Within r²SCAN, MgY2 (space group No. 123) is found to have a mean density of states in a window of roughly ±0.4 eV centred on E_F of 1.226 states/eV per atom.
Within SG4, Zr3O (space group No. 182) is found to have a mean density of states in a window of roughly ±0.4 eV centred on E_F of 0.686 states/eV per atom.
Within r²SCAN, a neutral La vacancy in LaNi4Zn2 (space group I4/mmm) (28-atom cell) is found to have a mean density of states in a window of roughly ±0.4 eV centred on E_F of 0.982 states/eV per atom.
Within r2SCAN+SOC, Zn substituting for Pd (site 2 of 3) in Zr3Pd4 (space group No. 148) (1 in 16) is found to have a mean density of states in a window of roughly ±0.4 eV centred on E_F of 0.708 states/eV per atom.
Within r²SCAN, MgAgF4 (space group No. 14) is found to have a mean density of states in a window of roughly ±0.4 eV centred on E_F of 0.348 states/eV per atom.
TiCr6P4 (space group P-6m2) was studied in r²SCAN, where its mean density of states in a window of roughly ±0.4 eV centred on E_F equals 0.969 states/eV per atom, its C11 equals 292.6 GPa, its C12 equals 293.8 GPa, its C13 equals 171.6 GPa, its C33 equals 290.7 GPa and its C44 equals 104.9 GPa.
Dy2IrRu3Si4 (space group No. 21) was studied in GGA-PBEsol, where its mean density of states in a window of roughly ±0.4 eV centred on E_F equals 1.248 states/eV per atom, its spin polarization near the Fermi level equals -63.63 % and its maximum site-projected spin moment equals 4.659 μ_B.
VSn2PtS7Te (space group No. 8) was studied in PBEsol+SOC, where its mean density of states in a window of roughly ±0.4 eV centred on E_F equals 0.420 states/eV per atom, its maximum site-projected spin moment equals 1.336 μ_B and its max. abs. orbital moment on a single atom equals 0.048 μ_B.
Within r²SCAN, the neutral Ti vacancy (site 2 of 2) in Ti2WNb2C5 (space group No. 160) (40-atom cell) is found to have a mean density of states in a window of roughly ±0.4 eV centred on E_F of 0.287 states/eV per atom.
Sb substituting for Ir in NiAs-type IrSn (8.33% Sb) was studied in OFR2, where its mean density of states in a window of roughly ±0.4 eV centred on E_F equals 0.494 states/eV per atom.
Within r²SCAN, HfPdAgAl (space group No. 216) is found to have a mean density of states in a window of roughly ±0.4 eV centred on E_F of 0.375 states/eV per atom.
Cd substituting for In in InGa3N2Sb2 (space group No. 5) (1 in 4) was studied in r2SCAN+rVV10+SOC, where its mean density of states in a window of roughly ±0.4 eV centred on E_F equals 0.183 states/eV per atom.
Within SOGGA, NbMoIr3Co3 (space group Amm2) is found to have a mean density of states in a window of roughly ±0.4 eV centred on E_F of 0.865 states/eV per atom, a spin polarization near the Fermi level of 1.15 % and a maximum site-projected spin moment of 0.479 μ_B.
Within HSE12s, Y4IrIn (space group No. 216) is found to have a mean density of states in a window of roughly ±0.4 eV centred on E_F of 0.670 states/eV per atom.
Within HSE, Zr4Pd3PtIn8 (space group No. 139) is found to have a mean density of states in a window of roughly ±0.4 eV centred on E_F of 0.356 states/eV per atom.
K substituting for La in Mg9LaY2 (space group R-3m) (1 in 4) was studied in GGA-PBEsol, where its mean density of states in a window of roughly ±0.4 eV centred on E_F equals 0.883 states/eV per atom.
NbPt3 (space group Pmmn) was studied in r2SCAN+rVV10, where its mean density of states in a window of roughly ±0.4 eV centred on E_F equals 0.562 states/eV per atom.
Within r²SCAN, neutral W on the Hf site (site 2 of 3) in Hf3W3C4Si2 (space group No. 156) (48-atom cell) (remark: doubtful: the cells may differ in a second way, such as a distortion that only some of them made, so their differences needn't come from the stated change) is found to have a mean density of states in a window of roughly ±0.4 eV centred on E_F of 0.356 states/eV per atom.
Within HISS, neutral Se on the Sn site in Ag2CuSnSe4 (space group No. 121) (32-atom cell) is found to have a mean density of states in a window of roughly ±0.4 eV centred on E_F of 0.407 states/eV per atom.
TiPtCu2 (space group No. 11) was studied in r²SCAN (remark: doubtful: the average over energy may be far from the value at the Fermi level itself, and can even change the other way), where its mean density of states in a window of roughly ±0.4 eV centred on E_F equals 0.537 states/eV per atom.
Within HSE, neutral Y on the Pt site in YRhPt2 (space group No. 123) (32-atom cell) is found to have a mean density of states in a window of roughly ±0.4 eV centred on E_F of 0.577 states/eV per atom.
Ni substituting for As (site 1 of 2) in Sc4As3Te (space group No. 194) (1 in 18) was studied in BEEF-vdW, where its mean density of states in a window of roughly ±0.4 eV centred on E_F equals 0.387 states/eV per atom.
Within r2SCAN+rVV10, a neutral Ti vacancy (12-fold site) in Ti5Co (space group P63/mmc) (36-atom cell) (remark: doubtful: the average over energy may be far from the value at the Fermi level itself, and can even change the other way) is found to have a mean density of states in a window of roughly ±0.4 eV centred on E_F of 1.124 states/eV per atom.
Within HSE, As substituting for P (next to 4 In) in In2AlN2P (space group Pm) (1 in 4) is found to have a mean density of states in a window of roughly ±0.4 eV centred on E_F of 0.036 states/eV per atom.